(170)-oriented ScNiAl2 surface (Cmcm, #63), spin polarization neglected by r²SCAN -> vacuum work function 3.58 eV
ZrIn (P4/mmm, #123) by r²SCAN -> average volume per atom 21.9 Å3/atom